{"formula": "BMg₃N₃", "sg": "P4/mmm", "xc": "r2SCAN", "electron effective mass m* [m_e]": 0.30}
{"formula": "LaIn2BiTe3S", "sg": "Pm", "xc": "r2SCAN", "electron effective mass m* [m_e]": 0.30}
{"formula": "rock-salt BrNa", "case": "uniaxial strain ∥ [110]: +1%", "xc": "LDA+SOC", "electron effective mass m* [m_e]": 0.30}
{"formula": "BiGaO₃", "sg": "Cm", "xc": "LDA", "electron effective mass m* [m_e]": 0.37}
{"formula": "TlSb2O4Br", "sg": "P4/mmm", "xc": "PBEsol", "electron effective mass m* [m_e]": 0.24}
{"formula": "LiNbO₈Ta₂", "sg": "Cm", "xc": "PBEsol", "remark": "doubtful", "electron effective mass m* [m_e]": 2.45}
{"formula": "Mg3BeSe4", "sg": "P-43m", "xc": "PBEsol", "electron effective mass m* [m_e]": 0.19}
{"formula": "LiIrO2", "sg": "P-3m1", "xc": "TASK", "electron effective mass m* [m_e]": 0.97}
{"formula": "MgSe₄Sr", "sg": "I222", "xc": "r2SCAN", "electron effective mass m* [m_e]": 0.39}
{"formula": "Cs₂HgSnTe₄", "sg": "I-42m", "xc": "mBJ", "electron effective mass m* [m_e]": 0.36}
{"formula": "Ga3Al2PAs4", "sg": "R3m", "xc": "PBEsol", "electron effective mass m* [m_e]": 0.09}
{"formula": "Sc2In2AlN5", "sg": "R3m", "xc": "r2SCAN+D3(BJ)-ATM", "electron effective mass m* [m_e]": 0.64}
{"formula": "ordered Ba₂Se₀.₅S₂.₅", "sg": "Cm", "xc": "PBEsol", "electron effective mass m* [m_e]": 0.48}
{"formula": "Au₂Cl₂CsF₄Rb", "sg": "Cm", "xc": "r2SCAN", "remark": "doubtful", "electron effective mass m* [m_e]": 5.70}
{"formula": "Ba₃HfO₉Ti₂", "sg": "P-3m1", "xc": "mBJ", "electron effective mass m* [m_e]": 0.90}
{"formula": "Au₂S₂Se₂SiZn", "sg": "C2", "xc": "r2SCAN", "electron effective mass m* [m_e]": 0.23}
{"formula": "AcAgOSe", "sg": "P4/nmm", "xc": "WC", "electron effective mass m* [m_e]": 0.16}
{"formula": "SnSbAsO6", "sg": "P312", "xc": "PBEsol", "electron effective mass m* [m_e]": 0.32}
{"formula": "BrCl₄ISTl₂", "sg": "I4mm", "xc": "r2SCAN", "electron effective mass m* [m_e]": 0.45}
{"formula": "AsI₆Li₂Tl", "sg": "R-3", "xc": "MS-B86bl", "remark": "doubtful", "electron effective mass m* [m_e]": 0.58}
{"formula": "GaKSe₂", "sg": "C2/c", "xc": "TASK", "electron effective mass m* [m_e]": 1.03}
{"formula": "Ag₂CuTe₄V", "sg": "P-42m", "xc": "OFR2", "remark": "doubtful", "electron effective mass m* [m_e]": 2.00}
{"formula": "GeSi₁₁", "sg": "P3m1", "xc": "r2SCAN", "electron effective mass m* [m_e]": 0.28}
{"formula": "Cu₂MgS₂SiTe₂", "sg": "Fmm2", "xc": "HSE12+SOC", "electron effective mass m* [m_e]": 0.28}